[DFT-LDA] orthorhombic Ti3NbSi2 (titanium niobium silicide) [Cmmm] (remark: doubtful: it includes the strain energy of another functional's geometry): relative energy vs. Fmm2 ordering = 12.37 meV per atom